Computed values

uncharged 180° domain wall in an SnS-type monolayer of SnS, at +4% strain along the armchair axis with the other axis held, started on a row with an upper metal, two walls per 10 cells by DFT (PBEsol) (remark: not checked against measurements; the wall may be at a saddle, and functionals differ widely) -> domain wall energy (negative if stripe domains are favored) 23.74 meV/Å, wall width (from the steepest gradient between rows) 9.2 Å, peak polar displacement between the walls normalised to that of the uniformly polarised layer 0.97